DFT results

compound & symmetry & system & functional & calculated energy gap [eV] \\
\hline
orthorhombic Mg$_2$SSe(100) slab & Pmmn, #59 & 3.8 Å slab & PBEsol & 1.90 \\